Simulation summary

Task: estimate the PBEsol result for the neutral point defect Mg$_{i}$ in Mg$_{5}$Rh$_{4}$In [P4/mmm, tetragonal] (40-atom supercell, referenced to the pure elements).
Answer: formation enthalpy 2.81 eV

Q: What does mBEEF give for the neutral point defect Va$_{Al}$ (site 1 of 4) in Al (aluminium) [P31m, trigonal] (54-atom supercell, referenced to the pure elements)?
A: The formation enthalpy is 0.57 eV.

Task: estimate the optB88-vdW result for the neutral point defect Va$_{B}$ in CsBC$_{4}$N$_{4}$ [C2/c, monoclinic] (40-atom supercell, referenced to the pure elements) (remark: doubtful: it includes the strain energy of another functional's geometry).
Answer: formation enthalpy 4.48 eV

Task: estimate the vdW-DF2 result for the neutral point defect Va$_{Zn}$ in PtZn$_{3}$ [Pm$\bar{3}$m, cubic] (32-atom host supercell, Zn-rich regime).
Answer: formation enthalpy -0.23 eV

Q: What does PET-OMat-S (machine-learned potential) give for a neutral Zr-on-Sc antisite (site 3 of 4) in Sc9ZrAl2 [P4/mmm] (24-atom cell, from the pure elements)?
A: The formation enthalpy is 0.05 eV.

Q: What does SevenNet-0 (machine-learned potential) give for the neutral point defect Va$_{Al}$ in LiCd$_{2}$AlSe$_{4}$ [I$\bar{4}$, tetragonal] (40-atom supercell, referenced to the pure elements)?
A: The formation enthalpy is 4.52 eV.

Q: What does HSE06 give for the neutral point defect Sn$_{Si}$ (site 2 of 2) in SnSi$_{2}$Ge$_{3}$ [P2$_{1}$, monoclinic] (24-atom supercell, referenced to the pure elements) (remark: doubtful: it includes the strain energy of another functional's geometry)?
A: The formation enthalpy is 0.24 eV.

Task: estimate the HSE06 result for the neutral point defect Si$_{Al}$ in a sheet of AlPSiS (48-atom supercell, referenced to the pure elements) (remark: doubtful: it includes the strain energy of another functional's geometry).
Answer: formation enthalpy 2.95 eV

Task: estimate the optB88-vdW result for the neutral point defect Nb$_{Ta}$ in Ta$_{2}$Nb$_{4}$Si$_{5}$ [C2/c, monoclinic] (44-atom supercell, referenced to the pure elements) (remark: doubtful: it includes the strain energy of another functional's geometry).
Answer: formation enthalpy -0.13 eV

Task: estimate the r2SCAN result for the neutral point defect Ti$_{Cu}$ in Ti$_{2}$Ir$_{2}$NiCuGa$_{2}$ [P$\bar{4}$m2, tetragonal] (32-atom supercell, referenced to the pure elements).
Answer: formation enthalpy -0.64 eV

Task: estimate the HSE06 result for a neutral Mo-on-Zr antisite in Zr2Mo3Si4 [P21/c] (36-atom cell, from the pure elements) (remark: doubtful: it includes the strain energy of another functional's geometry).
Answer: formation enthalpy 2.64 eV

Task: estimate the r2SCAN result for the neutral point defect I$_{Br}$ in Sr$_{2}$H$_{2}$BrI [P4mm, tetragonal] (24-atom supercell, referenced to the pure elements).
Answer: formation enthalpy 0.74 eV

Q: What does r²SCAN+D4 give for a neutral Li interstitial in BaLaNO [R3m] (28-atom cell, from the pure elements)?
A: The formation enthalpy is 1.04 eV.

Q: What does SOGGA give for a neutral Te vacancy in ZrNbSe2Te2 [P2/m] (24-atom cell, from the pure elements) (remark: doubtful: it includes the strain energy of another functional's geometry)?
A: The formation enthalpy is 2.19 eV.

Q: What does BEEF-vdW give for the neutral point defect Va$_{W}$ in Ta$_{2}$NbWS$_{8}$ [P3m1, trigonal] (48-atom supercell, referenced to the pure elements) (remark: doubtful: it includes the strain energy of another functional's geometry)?
A: The formation enthalpy is 5.68 eV.

Q: What does N12 give for the neutral point defect Va$_{Hg}$ (site 2 of 2) in CdHg$_{2}$Zn$_{3}$Te$_{6}$ [Cm, monoclinic] (36-atom supercell, referenced to the pure elements) (remark: doubtful: it includes the strain energy of another functional's geometry)?
A: The formation enthalpy is 1.82 eV.

Task: estimate the LDA result for a neutral Pb vacancy (site 1 of 2) in Pb4SnS5 [C2/m] (30-atom cell, from the pure elements) (remark: doubtful: it includes the strain energy of another functional's geometry).
Answer: formation enthalpy 1.81 eV

Task: estimate the MACE-MPA-0 (machine-learned potential) result for the neutral point defect Y$_{Hf}$ in Y$_{2}$HfN$_{3}$ [P$\bar{3}$m1, trigonal] (24-atom supercell, referenced to the pure elements).
Answer: formation enthalpy 0.10 eV

Q: What does r²SCAN+D3(BJ)-ATM give for the neutral point defect Va$_{O}$ (site 4 of 4) in TiRu$_{3}$O$_{8}$ [P2/m, monoclinic] (48-atom supercell, referenced to the pure elements)?
A: The formation enthalpy is 4.09 eV.

Q: What does r²SCAN+SOC give for a neutral Se-on-Ag antisite in Ag4SnSe5 [I4/m] (40-atom cell, from the pure elements) (remark: doubtful: it includes the strain energy of another functional's geometry)?
A: The formation enthalpy is 0.73 eV.

Task: estimate the r2SCAN result for the V_N⁰ defect (site 3 of 3) in PbN₃Cl [P2₁/m] (40-atom cell, chemical potentials of the pure elements).
Answer: formation enthalpy 0.18 eV

Task: estimate the AM05 result for the neutral point defect Va$_{Cd}$ (site 4 of 5) in Cd$_{5}$Zn$_{2}$STe$_{6}$ [P1, triclinic] (28-atom supercell, referenced to the pure elements) (remark: doubtful: it includes the strain energy of another functional's geometry).
Answer: formation enthalpy 2.27 eV

Q: What does r²SCAN+rVV10 give for a neutral Co-on-Mo antisite in Mo2CoNi [P4/mmm] (32-atom cell, from the pure elements) (remark: doubtful: it includes the strain energy of another functional's geometry)?
A: The formation enthalpy is 0.40 eV.

Q: What does r2SCAN give for the neutral point defect Se$_{S}$ (site 2 of 4) in ordered CdS$_{0.8}$Se$_{0.2}$ [Cm, monoclinic] (30-atom supercell, referenced to the pure elements)?
A: The formation enthalpy is 0.12 eV.

Task: estimate the HSE06 result for the neutral point defect Va$_{W}$ (site 3 of 3) in ordered W$_{0.75}$Mo$_{0.25}$ [C2/m, monoclinic] (32-atom host supercell, Mo-rich regime) (remark: doubtful: it includes the strain energy of another functional's geometry).
Answer: formation enthalpy 4.07 eV

Q: What does PBEsol give for the neutral point defect Va$_{Ti}$ (site 4 of 4) in Ti$_{4}$GeSb$_{7}$ [Pm, monoclinic] (24-atom supercell, referenced to the pure elements)?
A: The formation enthalpy is 2.31 eV.

Task: estimate the HSE06 result for the neutral point defect Va$_{Hf}$ in ordered Hf$_{0.5}$Zr$_{0.5}$V$_{2}$ [F$\bar{4}$3m, cubic] (24-atom supercell, referenced to the pure elements) (remark: doubtful: it includes the strain energy of another functional's geometry).
Answer: formation enthalpy 1.89 eV

Task: estimate the r²SCAN+D3(BJ)-ATM result for the neutral point defect Va$_{Sn}$ (site 2 of 3) in AgIn$_{6}$Au$_{5}$Sn$_{3}$ [P1, triclinic] (30-atom supercell, referenced to the pure elements) (remark: doubtful: it includes the strain energy of another functional's geometry).
Answer: formation enthalpy 0.61 eV

Q: What does r2SCAN give for the neutral point defect Va$_{Mo}$ in TiMo$_{2}$Ge$_{6}$ [C222, orthorhombic] (36-atom supercell, referenced to the pure elements)?
A: The formation enthalpy is 1.84 eV.

Q: What does PET-OMat-S (machine-learned potential) give for the neutral point defect Va$_{Sn}$ in ZrSnPtS$_{6}$ [Cm, monoclinic] (36-atom supercell, referenced to the pure elements) (remark: doubtful: it includes the strain energy of another functional's geometry)?
A: The formation enthalpy is 3.39 eV.

Q: What does vdW-DF-cx give for the neutral point defect Ag$_{Pt}$ (6-fold site) in Pt$_{7}$Ag$_{6}$ [R$\bar{3}$m, rhombohedral] (52-atom host supercell, Ag-rich regime) (remark: doubtful: it includes the strain energy of another functional's geometry)?
A: The formation enthalpy is 0.56 eV.

Q: What does HSE06 give for the neutral point defect O$_{i}$ in LaAu$_{7}$Zn$_{5}$ [C2, monoclinic] (26-atom supercell, referenced to the pure elements) (remark: doubtful: it includes the strain energy of another functional's geometry)?
A: The formation enthalpy is -1.40 eV.